We ran r2SCAN+SOC on Ba2Sb (No. 139) and found that its volume is 43.4 Å³ per atom.